DFT results

SiO2/Si(110), Si atom (bonded to 3 Si at 2.35 to 2.42 Å; 2.1 Å from the defect's centre; 8.8 Å into the Si from the interface) at a Si vacancy (charge -2; 8.6 Å into the Si from the interface) in a stack by HSE06 (remark: one small model of the interface) -> ground-state intrinsic atomic orbital charge q_IAO of Si -0.11 e